Task: estimate the r²SCAN+rVV10 on rev-vdW-DF2 geometries result for an ordered monolayer of the carboxylic acid C19H38O2 (R-COOH → RCOO* + ½ H2, R = octadecyl) on pristine Cu(111) (areal density 3.64 nm⁻², 1-molecule supercell) (remark: not checked against measurements).
Answer: reaction energy per molecule (from the uncoated surface and the gas, negative if favourable) -2.29 eV and work function of the uncoated surface 4.95 eV

Task: estimate the optB88-vdW on rev-vdW-DF2 geometries result for an ordered monolayer of the phosphonic acid C12H11O3P (R-PO(OH)2 → RPO3H* + H*, R = biphenyl-4-yl, H* on a surface anion) on HfO2(001) (monoclinic, clean surface) (areal density 3.79 nm⁻², 2-molecule supercell) (remark: not checked against measurements; includes a rearrangement of the surface).
Answer: reaction energy per molecule (from the uncoated surface and the gas, negative if favourable) -4.45 eV